When Cu5PtNi2 (I4/mmm) is calculated with r2SCAN, the crystallographic density Dx is 11.18 g/cm3, the mean nearest-neighbour distance is 2.495 Å, the cell parameter a is 3.624 Å, the c-axis length is 14.25 Å and the mean distance between the platinum site and the 12 closest atoms is 2.592 Å.
When La6Bi3PSe2 (C2/m) is calculated with r2SCAN, the crystallographic density Dx is 7.036 g/cm3, the mean nearest-neighbour distance is 3.119 Å, the cell parameter a is 19.66 Å, the length of lattice vector b is 4.506 Å, the c-axis length is 9.030 Å and the ∠(a, c) of the conventional cell is 103.2 °.
We ran HSE06 on SnZnSSe (P63mc) and found that its crystallographic density Dx is 4.315 g/cm3, its mean nearest-neighbour distance is 2.510 Å, its cell parameter a is 3.980 Å, its c-axis length is 16.56 Å and its mean distance between the tin site and the 4 closest atoms is 2.917 Å.
When InGe3O6H3 (R3m) is calculated with r2SCAN, the crystallographic density Dx is 3.865 g/cm3, the mean nearest-neighbour distance is 1.407 Å, the cell parameter a is 11.44 Å, the c-axis length is 4.912 Å and the mean distance between the indium site and the 6 closest atoms is 2.171 Å.
When MnNiSn (Cmcm) is calculated with r2SCAN, the crystallographic density Dx is 8.442 g/cm3, the mean nearest-neighbour distance is 2.603 Å, the cell parameter a is 4.372 Å, the length of lattice vector b is 7.567 Å, the c-axis length is 5.525 Å and the mean distance between the nickel site and the 10 closest atoms is 2.748 Å.
When BaRh3Cu2 (P6/mmm) is calculated with r2SCAN, the crystallographic density Dx is 9.184 g/cm3, the mean nearest-neighbour distance is 2.655 Å, the cell parameter a is 5.447 Å, the c-axis length is 4.033 Å and the mean distance between the rhodium site and the 8 closest atoms is 2.640 Å.
When YSc2InN4 (Pmmm) is calculated with r2SCAN, the crystallographic density Dx is 5.750 g/cm3, the mean nearest-neighbour distance is 2.307 Å, the cell parameter a is 3.296 Å, the length of lattice vector b is 4.701 Å, the c-axis length is 6.518 Å and the mean distance between the indium site and the 6 closest atoms is 2.316 Å.
When Ba3CaPb2O9 (P-3m1) is calculated with r2SCAN, the crystallographic density Dx is 6.896 g/cm3, the mean nearest-neighbour distance is 2.312 Å, the cell parameter a is 6.106 Å, the c-axis length is 7.536 Å and the mean distance between the lead site and the 6 closest atoms is 2.131 Å.
When B20 PtAl (P213) (+0.5% uniaxial strain along [110]) is calculated with r2SCAN, the crystallographic density Dx is 12.68 g/cm3, the mean nearest-neighbour distance is 2.601 Å, the shortest bond length from Pt to its first coordination sphere is 2.599 Å, the distance from Pt to its farthest first-shell neighbor is 2.632 Å and the avg. transverse strain εT is -0.159 %. In the lab, unstrained PtAl (P213) shows a density of 12.8 g/cm³ (X-ray).
We ran PBEsol on CaScIrPt (Amm2) (remark: doubtful) and found that its crystallographic density Dx is 10.38 g/cm3.
When Ag2Ga2SeTe3 (Fmm2) is calculated with PBEsol, the crystallographic density Dx is 7.063 g/cm3, the mean nearest-neighbour distance is 2.658 Å, the cell parameter a is 6.433 Å, the length of lattice vector b is 11.45 Å, the c-axis length is 10.43 Å and the mean distance between the silver site and the 10 closest atoms is 3.249 Å.
We ran r2SCAN on Ag2Cr2SnS6 (C2/c) and found that its crystallographic density Dx is 4.287 g/cm3, its mean nearest-neighbour distance is 2.383 Å, its cell parameter a is 6.213 Å, its length of lattice vector b is 10.77 Å, its c-axis length is 14.72 Å and its ∠(a, c) of the conventional cell is 97.30 °.
When BaIrAlO6 (P-31m) is calculated with r2SCAN, the crystallographic density Dx is 5.847 g/cm3, the mean nearest-neighbour distance is 1.987 Å, the cell parameter a is 5.352 Å and the c-axis length is 10.36 Å.
We ran r2SCAN on Zn2Cd2SeTe3 (Amm2) and found that its crystallographic density Dx is 5.616 g/cm3, its mean nearest-neighbour distance is 2.624 Å, its cell parameter a is 4.378 Å, its length of lattice vector b is 8.798 Å, its c-axis length is 12.55 Å and its mean distance between the zinc site and the 4 closest atoms is 2.624 Å.
We ran rev-vdW-DF2 on Ti2Pt2Se7Te (P3m1) and found that its crystallographic density Dx is 7.222 g/cm3, its mean nearest-neighbour distance is 2.570 Å, its cell parameter a is 3.697 Å, its c-axis length is 22.65 Å and its mean distance between the titanium site and the 6 closest atoms is 2.595 Å.
When DyGaH4F2 (I4/mmm) is calculated with PBEsol, the crystallographic density Dx is 3.761 g/cm3, the mean nearest-neighbour distance is 1.824 Å, the cell parameter a is 5.384 Å, the c-axis length is 8.356 Å and the mean distance between the dysprosium site and the 6 closest atoms is 2.130 Å.
When LiSc2CSn (P4/mmm) is calculated with r2SCAN, the crystallographic density Dx is 4.317 g/cm3, the mean nearest-neighbour distance is 2.385 Å, the cell parameter a is 4.514 Å, the c-axis length is 4.295 Å and the mean distance between the lithium site and the 2 closest atoms is 2.148 Å.
We ran PBEsol on FeCoCl3I (P1) and found that its crystallographic density Dx is 3.367 g/cm3, its mean nearest-neighbour distance is 2.283 Å, its cell parameter a is 5.674 Å, its length of lattice vector b is 5.946 Å, its c-axis length is 6.387 Å and its mean distance between the iron site and the 4 closest atoms is 2.324 Å.
When Sr3SnH2 (Cmcm) is calculated with HSE06, the crystallographic density Dx is 3.911 g/cm3, the mean nearest-neighbour distance is 2.600 Å, the cell parameter a is 9.548 Å, the length of lattice vector b is 12.34 Å, the c-axis length is 5.529 Å and the mean distance between the tin site and the 8 closest atoms is 3.591 Å.
We ran PBEsol on BaLi2GeS4 (I-42m) and found that its crystallographic density Dx is 3.352 g/cm3, its mean nearest-neighbour distance is 2.406 Å, its cell parameter a is 6.615 Å, its c-axis length is 7.971 Å and its mean distance between the lithium site and the 5 closest atoms is 2.772 Å. In experiments on it, the density is 3.303 g/cm³ (tetragonal, calculated from X-ray cell) and a = 6.638, c = 8.033 Å (tetragonal).
We ran r2SCAN on VNbO4 (C2/c) and found that its crystallographic density Dx is 5.696 g/cm3, its mean nearest-neighbour distance is 1.940 Å, its cell parameter a is 6.550 Å, its length of lattice vector b is 10.23 Å, its c-axis length is 4.862 Å and its ∠(a, c) of the conventional cell is 131.9 °.
When CrGa (P213) is calculated with PBEsol (remark: not the ground state; doubtful), the crystallographic density Dx is 7.743 g/cm3, the mean nearest-neighbour distance is 2.397 Å, the cell parameter a is 4.709 Å and the mean distance between the gallium site and the 13 closest atoms is 2.701 Å.
When Zn6STe5 (C2/m) is calculated with PBEsol, the crystallographic density Dx is 6.773 g/cm3, the mean nearest-neighbour distance is 2.631 Å, the cell parameter a is 20.50 Å, the length of lattice vector b is 3.862 Å, the c-axis length is 6.975 Å and the ∠(a, c) of the conventional cell is 109.3 °.
We ran r2SCAN on SrLa2Ni3Ag3 (P-62m) and found that its crystallographic density Dx is 7.128 g/cm3, its mean nearest-neighbour distance is 2.720 Å, its cell parameter a is 7.644 Å, its c-axis length is 3.983 Å and its mean distance between the nickel site and the 3 closest atoms is 2.557 Å.